First-principles data

Calculations on ZnSc8Hf6N15 in #160 with r²SCAN yield a net spin moment of 0.00 Bohr magnetons per atom.